compound; symmetry; case; method; remark; formation energy [eV]
Ba4Ru3O10; Cmce; neutral O vacancy, site 8f at 0 0.23 0.35, O-rich; r2SCAN; -; 3.56
Ni2SiO4; Pnma; neutral O vacancy, site 4c at 0.06 0.25 0.72, O-rich; r²SCAN+U; -; 5.64
Al2AsP; No. 115; V_{As}⁰ defect, under arsenic-rich conditions; r2SCAN; -; 4.35
SbSiSe3; No. 148; V_{Sb}⁰ defect, under antimony-rich conditions; r²SCAN+rVV10; -; 0.69
Sr3Ag2Zn9; No. 71; V_{Zn}⁰ defect, lattice site 8l, (x, y, z) = (0, 0.29, 0.13), zinc-rich environment; r2SCAN; -; 0.78
MgZnSe2; No. 115; V_{Zn}⁰ defect, under zinc-rich conditions; r²SCAN+rVV10; -; 4.27
ZnIn2Se4; No. 82; V_{Se}⁰ defect, under selenium-rich conditions; r²SCAN+rVV10; -; 2.25
TiPt8; I4/mmm; neutral Ti vacancy, Ti-rich; r2SCAN; -; 4.88
Ca10(O2)(PO4)6; No. 147; V_{Ca}⁰ defect, Wyckoff 2d, x = 1/3, y = 2/3, z = 0.52, calcium-rich growth; r2SCAN; -; 8.36
TiPdGe; No. 189; V_{Ge}⁰ defect, under Ge-rich growth conditions, 1a site at x = 0, y = 0, z = 0; r2SCAN; -; 1.28
Sr2SnS4; Ama2; neutral Sn vacancy, Sn-rich; r²SCAN+rVV10; ends as S on Sn's site beside a vacancy of S; 3.53
breathing pyrochlore CuInCr4Se8; -; V_{Se}⁰ defect, Wyckoff position 16e at (0.39, 0.39, 0.39), Se-rich limit; r2SCAN; -; 2.23
La3Rh4Ge4; No. 71; V_{Rh}⁰ defect, Rh-rich chemical potentials, position 4j, (x, y, z) = (0.5, 0, 0.1); r2SCAN; -; 1.42
Ti3Ru4Ge; No. 47; V_{Ru}⁰ defect, Wyckoff position 1h (0.5, 0.5, 0.5), in the Ru-rich limit; r2SCAN; -; 2.05
AgMg2GaS4; No. 121; V_{Mg}⁰ defect, under magnesium-rich conditions; r2SCAN; -; 5.88
TmCoGa5; P4/mmm; neutral Co vacancy, Co-rich; r2SCAN; -; 1.55
Nd4PmTm3Se8; No. 166; V_{Se}⁰ defect, Wyckoff position 18h (0.16, 0.84, 0.09), in the Se-rich limit; r²SCAN+rVV10; -; 4.44
MoAl12; No. 204; V_{Al}⁰ defect, under aluminum-rich conditions; r2SCAN; -; 1.79
Co2MnAl; No. 225; V_{Al}⁰ defect, under aluminum-rich conditions; r2SCAN; ends as Co on Al's site beside a vacancy of Co; 2.85
Li4Al3Ge3O12I; P-43n; neutral I vacancy, I-rich; r2SCAN; -; 3.41
Ba2Zn2Bi2O; No. 194; V_{Zn}⁰ defect, under zinc-rich conditions; r²SCAN+rVV10; -; 1.10
K3PtH5; P4/mbm; neutral K vacancy, site 4h at 0.18 0.68 0.5, K-rich; r2SCAN; -; 3.34
HfNiSi; No. 62; V_{Ni}⁰ defect, under nickel-rich conditions; r2SCAN; -; 2.37
Ce3In; Pm-3m; neutral Ce vacancy, Ce-rich; r2SCAN; -; 1.49